DFT results

Crystal; Symmetry; Method; Enthalpy of formation [eV/atom]
Ga₈Ge₃SbBr₃₂; C2/m; rev-vdW-DF2; -0.70
Bi4Se2S; R-3m; r2SCAN+D4; -0.31
BaAg; Pnma; r²SCAN; -0.26
CuIr2O6; P321; r²SCAN; -0.77
NaGeTaO₅; C2/c; r²SCAN; -2.50
TiNiIr; P6₃/mmc; r²SCAN; -0.72
Ag2TiSe3; C2/m; r²SCAN; -0.65
Ba₇SrGe₈O₂₄; P1; HSE; -2.36
PdRh₂Se₄; Fd3̄m; r²SCAN; -0.48
KAg23S8F8; P1; r²SCAN; -0.64
Si₂₈C₃As; I4̄3m; B3LYP; 0.18
LaMgNi2Ge2; P-3m1; r²SCAN; -0.61